Calculated properties

ωB97M-V//r2SCAN+rVV10 predicts that BMe3 adsorbed on α-cristobalite SiO2(101) with 2.4 OSiMe3 and 2.4 OH per nm² (coverage 0.61 per nm², intact) (remark: not checked against measurements; one of several forms of this termination) has an electronic adsorption energy ΔE_ads, exothermic negative of -0.48 eV. ωB97M-V//r2SCAN+rVV10 gives RuCp2 adsorbed on β-Si3N4(0001) with 6.0 NH2 and 6.0 NH per nm² (coverage 0.67 per nm², intact) (remark: not checked against measurements) an electronic adsorption energy ΔE_ads, exothermic negative of -0.62 eV. r2SCAN+rVV10 predicts that atomic O adsorbed on GaN(0001), with three F for every four top Ga atoms (coverage 0.95 per nm²) (remark: not checked against measurements; the slab has an unscreened polarization field; a bond of the surface opens) has an electronic adsorption energy ΔE_ads, exothermic negative of -2.92 eV and an adsorption energy per half O2 molecule consumed, free O2 as reference of -0.09 eV. RPA+rSE@PBEsol//r2SCAN+rVV10 gives HF adsorbed on Si(111), with one H on each top Si atom (coverage 0.87 per nm², intact) (remark: not checked against measurements) an electronic adsorption energy ΔE_ads, exothermic negative of -0.12 eV. RPA@PBEsol//r2SCAN+rVV10 gives MoOCl4 adsorbed on hydroxylated α-Al2O3(0001), with 15.3 bridging OH per nm² (coverage 0.73 per nm², intact) (remark: not checked against measurements; a bond of the surface opens) an electronic adsorption energy ΔE_ads, exothermic negative of -0.50 eV. rev-vdW-DF2//r2SCAN+rVV10 gives WF6 on hydroxylated m-HfO2 (-111) with 2.3 on-top OH, 2.3 bridging OH and 2.3 co-adsorbed H2O molecules per nm² (coverage 0.76 per nm², intact) (remark: not checked against measurements; a bond of the surface opens) an electronic adsorption energy ΔE_ads, exothermic negative of -1.97 eV. r2SCAN+rVV10//rev-vdW-DF2 predicts that N2H4 on the (211) surface of rhodium (remark: the same calculation in rev-vdW-DF2 missed its lab check; the slab's lower magnetic state isn't used) has an adsorbate binding energy (negative = attractive) of -1.97 eV and a formation energy w.r.t. NH3(g) + H2(g) of 0.08 eV. vdW-DF2 gives the TiCl4 adsorption complex on clean Mo(110) (coverage 0.89 per nm², intact) (remark: the same calculation in r2SCAN+rVV10 missed its lab check; partly dissociated, with a bond stretched by over 18%; at best metastable, as a reacted form is lower in r2SCAN+rVV10) an electronic adsorption energy ΔE_ads, exothermic negative of -2.34 eV. vdW-DF2 predicts that tBuNH2 adsorbed on Ru(0001), with a quarter layer of O in hcp hollows (2×2) (coverage 0.99 per nm², intact) (remark: not checked against measurements) has an electronic adsorption energy ΔE_ads, exothermic negative of -1.26 eV.